First-principles data

* Ce2NdY3N6 (C2/m): DFT-r2SCAN net moment μ_net not counting the neodymium 4f electrons 0.00 μB per formula unit
* monoclinic Rb₂CeNdSe₄ (rubidium cerium neodymium selenide) (P2/m): r²SCAN+rVV10 net moment μ_net not counting the neodymium 4f electrons 0.00 μB per formula unit
* Rb3Ce2NdS6 (C2/m): r²SCAN+rVV10 net moment μ_net not counting the neodymium 4f electrons 2 μB per formula unit, μ0M excluding Nd 4f moments 0.066 T
* rhombohedral Ce₅Nd₃N₈ (cerium neodymium nitride) (R3̄m): DFT-r2SCAN net moment μ_net not counting the neodymium 4f electrons 3.08 μB per formula unit, μ0M excluding Nd 4f moments 0.14 T, Fermi-level spin polarization in percent (Nd 4f moments excluded) 64
* rhombohedral La₄Ce₃NdN₈ (lanthanum cerium neodymium nitride) (R3̄m): DFT-r2SCAN net moment μ_net not counting the neodymium 4f electrons 0.00 μB per formula unit
* NdEuCuS3 (Pnma): DFT-r2SCAN net moment μ_net not counting the neodymium 4f electrons 0.00 μB per formula unit